Simulation summary

NaMgIrO4 [Imma] / r²SCAN shifted to the HSE06 gap / refractive index at 589 nm (along a): 2.06 / refractive index at 589 nm (along b): 2.49 / refractive index at 589 nm (along c): 2.71
NaHgCdF6 [Pc] / r²SCAN shifted to the HSE06 gap / refractive index at 589 nm (nearly perpendicular to the bc plane): 2.04 / refractive index at 589 nm (at 5° from c): 2.52 / refractive index at 589 nm (along b): 2.46
Tl₃Tb₂HoTe₆ [C2/m] / r²SCAN+rVV10 shifted to the HSE06 gap / refractive index at 589 nm (along b): 3.50 / refractive index at 589 nm (along a): 3.50 / refractive index at 589 nm (perpendicular to the ab plane): 3.56
Fr₃CoO₃ [P2₁/m] / r²SCAN+U+rVV10 shifted to the HSE06 gap / refractive index at 589 nm (along b): 1.84 / refractive index at 589 nm (at 36° from c): 1.96 / refractive index at 589 nm (at 47° from a): 2.02
C₁₂H₁₀CuIN₄ [P-1] / r²SCAN+rVV10 shifted to the HSE06 gap / refractive index at 589 nm (at 63° from c): 1.64 / refractive index at 589 nm (at 38° from b): 2.01 / refractive index at 589 nm (at 25° from a): 2.06
C₁₆H₁₃N₃O₂ [P-1] / r²SCAN+rVV10 shifted to the HSE06 gap / refractive index at 589 nm (at 41° from a): 1.63 / refractive index at 589 nm (at 47° from b): 1.97 / refractive index at 589 nm (at 19° from c): 2.11
Rb₂SnI₂Cl₂ [I4/mmm] / r²SCAN+rVV10 shifted to the HSE06 gap / refractive index at 589 nm (across c): 2.39 / refractive index at 589 nm (along c): 2.23
PbIn₂Br₂Cl₂ [C2/m] / r²SCAN+rVV10 shifted to the HSE06 gap / refractive index at 589 nm (along c): 2.35 / refractive index at 589 nm (along b): 2.41 / refractive index at 589 nm (perpendicular to the bc plane): 2.67
K2NpPuTe4 [P2/m] / r²SCAN+rVV10 shifted to the HSE06 gap / refractive index at 589 nm (at 4° from a): 1.94 / refractive index at 589 nm (nearly perpendicular to the ab plane): 2.49 / refractive index at 589 nm (along b): 3.09
FrMo(SO₄)₂ [P-3] / r²SCAN+U shifted to the HSE06 gap / refractive index at 589 nm (across c): 1.70 / refractive index at 589 nm (along c): 1.71
RbBiZnF₆ [P-31c] / r²SCAN shifted to the HSE06 gap / refractive index at 589 nm (across c): 1.55 / refractive index at 589 nm (along c): 1.51
AgBS₂ [P2₁] / r²SCAN shifted to the HSE06 gap / refractive index at 589 nm (along a): 2.44 / refractive index at 589 nm (along b): 2.57 / refractive index at 589 nm (perpendicular to the ab plane): 2.81
AgSe₂Cl [P2₁/c] / r²SCAN+rVV10 shifted to the HSE06 gap / refractive index at 589 nm (at 17° from c): 2.85 / refractive index at 589 nm (along b): 2.93 / refractive index at 589 nm (at 46° from a): 3.05
CsVO(PO4) [P212121] / r²SCAN+U shifted to the HSE06 gap / refractive index at 589 nm (along a): 1.71 / refractive index at 589 nm (along b): 1.64 / refractive index at 589 nm (along c): 1.66
Cs₂NiP₂ [Cmcm] / r²SCAN+rVV10 shifted to the HSE06 gap / refractive index at 589 nm (along a): 2.81 / refractive index at 589 nm (along b): 2.93 / refractive index at 589 nm (along c): 3.59
C7H19CoN12 [P-1] / r²SCAN+rVV10 shifted to the HSE06 gap / refractive index at 589 nm (at 49° from b): 1.71 / refractive index at 589 nm (at 38° from a): 1.90 / refractive index at 589 nm (at 54° from c): 1.93